| Crystal | Symmetry | Theory | Result | measured |
|---|---|---|---|---|
| KZnAs | P6_3/mmc | DFT-r2SCAN | crystallographic density D_x 3.79 g/cm^3; decomposition energy (negative if stable) -103 meV per atom; E_coh per atom 2.34 eV atom⁻¹ | - |
| Na5InS2 | P4/nmm | r2SCAN+rVV10 | crystallographic density D_x 2.58 g/cm^3; decomposition energy (negative if stable) 58 meV per atom; E_coh per atom 2.76 eV atom⁻¹; N(E_F) 0.17 per eV per atom | - |
| Ge2Sb2Te3Se2 | P-3m1 | vdW-DF-cx | crystallographic density D_x 6.28 g/cm^3 | - |
| KScO2 | R-3m | DFT-r2SCAN | crystallographic density D_x 3.51 g/cm^3 | density 3.46 g/cm³ (α-NaFeO2 type, powder) |
| AlRhO3 | P6_3/mmc | DFT-r2SCAN | crystallographic density D_x 5.98 g/cm^3; decomposition energy (negative if stable) 20 meV per atom; E_coh per atom 5.59 eV atom⁻¹ | - |
| BaCd2Bi2 | P-3m1 | r2SCAN+rVV10 | crystallographic density D_x 7.60 g/cm^3; decomposition energy (negative if stable) 1 meV per atom; E_coh per atom 2.52 eV atom⁻¹; N(E_F) 0.046 per eV per atom | - |
| ThRhGa | P-62m | DFT-r2SCAN | crystallographic density D_x 11.02 g/cm^3; decomposition energy (negative if stable) -56 meV per atom; E_coh per atom 5.69 eV atom⁻¹; N(E_F) 0.59 per eV per atom | - |
| PbF2 | P-3m1 | r2SCAN+rVV10 | crystallographic density D_x 8.11 g/cm^3; decomposition energy (negative if stable) 185 meV per atom; E_coh per atom 4.03 eV atom⁻¹ | PbF2 (phase not stated): density 8.24 g/cm³ (293 K, one of two values), cohesive energy 244.2 kcal/mol |